1. Fe2P-type BaCl2, (10-10) slab, 6.9 Å slab: SevenNet-l3i5 (machine-learned potential) surface energy 0.2 J/m²